DFT-LDA gives Pb2ZrTiO6 in Amm2 (+1% uniaxial strain along [010]) a mean electron mass of 0.31 m_e.
MS2 predicts that Ti₂PtNiSi₄ in Pm has a density of states within about 0.2 eV of the Fermi level of 0.394 states/eV per atom.
DFT (PBE) gives K₅NaS₃ in P-62m a volume of 33.8 Å³/atom.
PET-OMat-S (machine-learned potential) predicts that VFe₅Co₄ in P4/mmm (remark: without LO-TO splitting) has a top optical phonon of 285 cm-1.
r²SCAN+D3(BJ)-ATM predicts that ZrSn₃S₈ in R-3m (-0.8% uniaxial strain along [0001]) has a computed smallest direct gap of 1.097 eV.
r2SCAN meta-GGA gives RhSbO4 in I41md a density of 7.141 g/cm³, a mean distance to the nearest neighbour of 1.985 Å, a lattice constant a of 6.553 Å, a lattice constant c of 6.252 Å and a mean distance from the Sb site to its 6 nearest neighbours of 1.994 Å.
DFT (PBE) predicts that ordered Na₀.₅Li₀.₅S in P-6m2 has a computed band gap of 1.15 eV.
DFT (PBEsol) gives L10 NiZn (+1.5% uniaxial strain along [100]) a computed band gap of 0.00 eV.
r2SCAN meta-GGA predicts that MnCo4Ni3 in P-4m2 (+1.6% biaxial strain in the (100) plane) has a net moment of 1.59 μB/atom.
optB86b-vdW gives BaSrFeBiO₆ in F-43m (at 4 GPa) (remark: not the ground state; doubtful) a density of states within about 0.2 eV of the Fermi level of 0.214 states/eV per atom and a spin polarisation near the Fermi level of -81.26 %.
PET-MAD-S 1.6 (machine-learned potential) gives ordered BePbAs₁.₅P₀.₅ in R3m an energy of formation of 0.00 eV/atom.
DFT (PBEsol) predicts that ZrWMo₄N₆ in P3m1 (-1.5% uniaxial strain along [1-100]) has a volume of 10.1 Å³/atom.
PBE+U predicts that Tl₆MnGe₂F₁₈ in P-3m1 has a volume of 19.9 Å³/atom.
AM05 predicts that FeTeSe in Pmn21 (remark: doubtful: the gap is so narrow that the bands may be inverted) has a hole mass (harmonic mean over directions) of 0.519 m_e.
PET-MAD-S 1.6 (machine-learned potential) predicts that a sheet of SnSSe (-0.8% biaxial strain in its plane) has an energy relative to the unstrained cell of 1.523 meV/atom and a mean in-plane stress, positive in tension of -0.761 N/m.
PET-OMat-S (machine-learned potential) predicts that GaAl₅N₆ in P-6m2 has a volume of 10.2 Å³/atom.
PBE+D3 gives ordered Ga₀.₅Al₀.₅N in P3m1 (+4.5% shear strain between [0001] and [1-100]) a computed band gap of 2.51 eV.
PW91 predicts that CuInF₄ in Cmmm (remark: doubtful) has a density of states within about 0.2 eV of the Fermi level of 0.252 states/eV per atom.
r²SCAN+rVV10 gives AuCu2Co in F-43m (remark: doubtful: it includes the strain energy of another functional's geometry) an energy of formation of 0.13 eV/atom.
PET-OMat-S (machine-learned potential) gives delta-WC (-1.5% biaxial strain in the (0001) plane) an energy relative to the unstrained cell of 12.72 meV/atom and a mean in-plane stress, positive in tension of -13.21 GPa.
DFT (PBEsol) predicts that BaMgHfTiO₆ in F-43m (remark: without LO-TO splitting) has a top optical phonon of 852 cm-1.
GFN1-xTB (tight binding) predicts that Mo3ReS8 in Pmm2 (remark: doubtful: it relaxed to a cell whose proportions differ from the given one's by over 8%) has a density of states within about 0.4 eV of the Fermi level of 0.228 states/eV per atom.
rigid-ion Morse (force field) gives Mg₂ZnO₃ in P3m1 (+1.6% biaxial strain in the (0001) plane, other dimensions held) an energy relative to the unstrained cell of 5.621 meV/atom and a mean in-plane stress, positive in tension of 4.535 GPa.
PET-OMat-S (machine-learned potential) gives Tl₂LiInCl₆ in P-3m1 (at 4 GPa) a volume of 23.6 Å³/atom.